Compound; Functional; Remark; Result
CdTe, doped with 10^17.4 cm⁻³ As, grown at 560 °C with anion share 0.2; our DFT code (r2SCAN); -; "log₁₀ of the free-hole density nh in cm⁻³ 17.32; log10 of the compensating charge density in e/cm³ 12.54; supersaturation in energy terms -0.619 eV"
BAs, doped with 10^18 cm⁻³ Ge, grown at 900 °C with anion share 0.7; our DFT code (r2SCAN); -; "log₁₀ of the free-hole density nh in cm⁻³ 17.83; acceptor ionization energy 0.0503 eV; supersaturation in energy terms -0.215 eV"
SnSe:Na,Pb ([Na] = 10^18.52 cm⁻³, [Pb] = 10^18.4 cm⁻³) grown at 300 °C with anion share 1; our DFT code (r2SCAN); -; "log₁₀ of the free-hole density nh in cm⁻³ 19.38; acceptor ionization energy 0.00104 eV; log10 concentration at the solubility limit (at./cm³) 19.93; supersaturation in energy terms -0.249 eV"
diamond (C) with 10^19 cm⁻³ of boron incorporated during growth at 800 °C; VASP (PBEsol); -; "log₁₀ of the free-hole density nh in cm⁻³ 17.73; log10 concentration at the solubility limit (at./cm³) 18.40; supersaturation in energy terms 0.222 eV"
aluminum-doped silicon grown at 1200 °C with a dopant concentration of 10^20 cm⁻³; VASP (PBEsol with hybrid band edges); -; "log₁₀ of the free-hole density nh in cm⁻³ 19.99; acceptor ionization energy 0.0327 eV; supersaturation in energy terms 0.219 eV"
GaSb, doped with 10^19.33 cm⁻³ Zn, grown at 700 °C with anion share 1; our DFT code (r2SCAN); -; "log₁₀ of the free-hole density nh in cm⁻³ 19.33; log10 of the compensating charge density in e/cm³ 15.19; supersaturation in energy terms -0.855 eV"
niobium-doped WS2 with a dopant concentration of 10^20.7 cm⁻³, annealed at 425 °C after growth at 925 °C, an anion share of 0.9 and a hydrogen partial pressure of 10^−3.5 bar; our DFT code (r2SCAN); hydrogen from H2 or its compound with the anion, whichever gives it the lower chemical potential; "log₁₀ of the free-hole density nh in cm⁻³ 20.70; acceptor ionization energy 0.110 eV; supersaturation in energy terms -0.0432 eV"
GaAs with 15% GaP, doped with 10^18.85 cm⁻³ Ge and 10^18.8 cm⁻³ Te, grown at 1000 °C with anion share 0 and 10^−1 bar of hydrogen, annealed at 475 °C; VASP (PBEsol with hybrid band edges); -; "log₁₀ of the free-hole density nh in cm⁻³ 17.35; log10 concentration at the solubility limit (at./cm³) 20.35; supersaturation in energy terms -0.515 eV"
Si, doped with 10^20.15 cm⁻³ Ga, grown at 520 °C with 10^−1 bar of hydrogen, annealed at 300 °C; VASP (PBEsol with hybrid band edges); -; "log₁₀ of the free-hole density nh in cm⁻³ 20.09; acceptor ionization energy 0.0431 eV; log10 of the compensating charge density in e/cm³ 18.76; supersaturation in energy terms 0.638 eV"
SnS with Na impurities at 10^19.55 cm⁻³, grown at 500 °C under conditions corresponding to 1 on a scale from anion-poor (0) to anion-rich (1); VASP (PBEsol with hybrid band edges); -; "log₁₀ of the free-hole density nh in cm⁻³ 19.59; log10 of the compensating charge density in e/cm³ 13.44; supersaturation in energy terms -0.243 eV"
SnSe with 35% SnS, doped with 10^17 cm⁻³ Na, grown at 360 °C with anion share 1; VASP (PBEsol with hybrid band edges); -; "log₁₀ of the free-hole density nh in cm⁻³ 18.46; log10 concentration at the solubility limit (at./cm³) 19.74; supersaturation in energy terms -0.516 eV"
Al-doped 4H-SiC (10^19.5 cm⁻³) grown at 1800 °C with an anion share of 1; our DFT code (r2SCAN); -; "log₁₀ of the free-hole density nh in cm⁻³ 18.75; acceptor ionization energy 0.160 eV; log10 of the compensating charge density in e/cm³ 13.63; supersaturation in energy terms -0.659 eV"
lithium-doped SnSe with a dopant concentration of 10^15.8 cm⁻³, annealed at 275 °C after growth at 400 °C, an anion share of 1 and a hydrogen partial pressure of 10^−2.5 bar; VASP (PBEsol with hybrid band edges); -; "log₁₀ of the free-hole density nh in cm⁻³ 18.57; log10 of the compensating charge density in e/cm³ 12.61; log10 concentration at the solubility limit (at./cm³) 19.45; supersaturation in energy terms -0.599 eV"
zinc-doped CuI containing 40 mol% CuBr, with a dopant concentration of 10^18.5 cm⁻³, grown at 200 °C and anion share 0.8; VASP (PBEsol with hybrid band edges); -; "log₁₀ of the free-hole density nh in cm⁻³ 18.09; log10 of the compensating charge density in e/cm³ 17.38"
Si with 6% Ge, doped with 10^18.6 cm⁻³ B, grown at 900 °C; HSE (25% exact exchange in Si, 33% in Ge) defect energies in mass action; -; "log₁₀ of the free-hole density nh in cm⁻³ 18.60; supersaturation in energy terms -0.128 eV"
magnesium-doped InAs containing 47 mol% GaAs, with a dopant concentration of 10^19.3 cm⁻³, after growth in 10^−1 bar of hydrogen at 600 °C and anion share 0.9 followed by annealing at 400 °C; VASP (PBEsol with hybrid band edges); -; "log₁₀ of the free-hole density nh in cm⁻³ 18.69; acceptor ionization energy 0.0173 eV; supersaturation in energy terms 0.137 eV"